{"formula": "MgCN2", "sg": "P63/mmc", "case": "-3.6% uniaxial strain along [1-100], other dimensions held", "xc": "HSE06", "calculated band gap [eV]": 4.82}
{"formula": "Ba3Eu3Ca2Mg4", "sg": "I4/mmm", "xc": "HISS", "remark": "not the ground state", "volume [Å³/atom]": 43.6}
{"formula": "GaBP2", "sg": "R3m", "case": "+1.5% axial strain in the [1-100] direction", "xc": "HSE03", "calculated band gap [eV]": 0.90}
{"formula": "TaTi2W3", "sg": "P4/mmm", "xc": "LDA", "density of states within about 0.2 eV of the Fermi level [states/eV per atom]": 1.333}
{"formula": "Sr3Al2As3P", "sg": "C2", "xc": "HSE06", "remark": "without LO-TO splitting", "highest zone-center phonon [cm-1]": 393}
{"formula": "KBiTeSe", "sg": "R3m", "xc": "AFQMC", "cohesive energy [eV/atom]": 2.912}
{"formula": "Pb3CdS2Se2", "sg": "R3m", "xc": "HISS", "volume [Å³/atom]": 26.0}
{"formula": "AgSn", "sg": "Cmcm", "xc": "PET-OMAD-S (machine-learned potential)", "remark": "doubtful: it relaxed to a cell whose proportions differ from the given one's by over 8%", "volume [Å³/atom]": 21.0}
{"formula": "InGaAl2P4", "sg": "I-4", "xc": "HSE06", "energy of mixing from InAlP2 and GaAlP2 in the I-42d structure [meV/atom]": 7.474}
{"formula": "Na2PtI6", "sg": "R-3", "case": "+3% uniaxial strain along [11-20]", "xc": "rVV10", "volume [Å³/atom]": 35.3}
{"formula": "Cs3InCl6", "sg": "R-3", "xc": "BLYP", "static dielectric constant": 7.3}
{"formula": "CoPdGe4", "sg": "R-3m", "xc": "LDA", "remark": "doubtful: it includes the strain energy of another functional's geometry", "formation energy [eV/atom]": -0.24}